DFT results

HSE predicts that lithium incorporated on the palladium sublattice (Li_Pd) in Nb2Pd (P4/nmm, No. 129) (1/8 substitution) (remark: doubtful: it includes the strain energy of another functional's geometry) has a substitution energy E_sub of 1.2 eV.
HISS gives a (010)-oriented surface of ordered Rb0.2K0.8F (C2/m, No. 12) (7.6 Å thin film) (remark: doubtful: it includes the strain energy of another functional's geometry) a γ_surf of 0.4 J m-2.
DFT-LDA predicts that a neutral Pd vacancy (site 3 of 5) in Pd14SnSb (P4/mmm) (32-atom cell) has a D(E) averaged from about 0.4 eV below to about 0.4 eV above E_F of 1.028 states/eV per atom.
MACE-MPA-0 (machine-learned potential) gives La substituting for Y in Y2PdGa (Fm-3m) (1 in 16) a substitution energy E_sub of 0.3 eV.
MACE-MPA-0 (machine-learned potential) predicts that Ba2MgGa7 (P-4m2, No. 115) has a bulk elastic modulus of 42 GPa.
GGA-PBEsol gives a (11-20)-oriented surface of CsLi2BiBr6 (R-3, No. 148) (10.4 Å thin film) a VBM depth below vacuum of 6.6 eV.
vdW-DF3-opt1 gives aluminum incorporated on the ruthenium sublattice (Al_Ru) in B2 TiRu (Pm-3m, No. 221) (1/16 substitution) a D(E) averaged from about 0.4 eV below to about 0.4 eV above E_F of 0.381 states/eV per atom.
r²SCAN predicts that a neutral vacant arsenic site (Va_As) (site 4 of 7) in Al6BAs7 (R3m, No. 160) (56-atom simulation cell, with respect to the elemental phases) has an energy of formation of 4.3 eV.
DFT-LDA gives arsenic incorporated on the germanium sublattice (As_Ge) in Co6SiGe2 (P-62m, No. 189) (1/6 substitution) a D(E) averaged from about 0.4 eV below to about 0.4 eV above E_F of 1.332 states/eV per atom, an electron spin polarization in an energy window around E_F of -48.39 %, a total spin magnetic moment of the cell of 14.4 μB and a maximum atom-resolved spin moment of 0.872 μB.
HSE gives a neutral vanadium-on-titanium antisite defect (site 3 of 3) in HfTi3VN5 (Cm, No. 8) (30-atom simulation cell) a D(E) averaged from about 0.4 eV below to about 0.4 eV above E_F of 0.263 states/eV per atom.
HSE predicts that a (100)-oriented surface of CuBiS2 (Fdd2, No. 43) (7.6 Å thin film) has a calculated bandgap energy of 1.9 eV. When bulk CuBiS2 (Pnma) is measured, the band gap is 1.65 eV.
rev-vdW-DF2 predicts that a (100)-oriented surface of Ir5Pt (Cmmm, No. 65) (7.7 Å thin film) has a calculated bandgap energy of 0.0 eV.
GGA-PBEsol gives a (110)-oriented surface of Rb3CrH6 (Fm-3m, No. 225) (9.3 Å thin film) a net magnetization of 0.3 μ_B/atom.
HISS predicts that Zr2Pd3NiAl2 (P3m1, No. 156) has a calculated bandgap energy of 0.0 eV.
r²SCAN predicts that TiV2WSi2 (Pm, No. 6) has a Debye temperature from elastic constants of 378.2 K.
HSE predicts that Sc8SnSb5 (I-4, No. 82) has a D(E) averaged from about 0.4 eV below to about 0.4 eV above E_F of 0.812 states/eV per atom.